Task: estimate the MACE-MPA-0 (machine-learned potential) result for SnGe2Si2 (space group Cm, No. 8).
Answer: K0 68 GPa

Task: estimate the PET-OMat-S (machine-learned potential) result for NbTaN2 (space group P-6, No. 174).
Answer: K0 294 GPa

Task: estimate the PET-OMAD-S (machine-learned potential) result for Ga5In2As7 (space group R3m, No. 160).
Answer: K0 60 GPa

Task: estimate the GFN1-xTB (tight binding) result for HfTi3C3N (space group R3m).
Answer: K0 231 GPa

Q: What does DFT-PBEsol give for KCsBrI (space group P4mm, No. 99)?
A: The K0 is 10 GPa.

Task: estimate the MACE-MPA-0 (machine-learned potential) result for SnY2SiO7 (space group Cm, No. 8).
Answer: K0 98 GPa

When LaTe (Fm-3m) is measured, the bulk modulus is 60.6 GPa.
Q: What does DFT-PBEsol give for NaCl-type LaTe?
A: The K0 is 62 GPa.

Task: estimate the PET-MAD-S 1.6 (machine-learned potential) result for BiIn3Ag3Sb (space group Pm, No. 6).
Answer: K0 51 GPa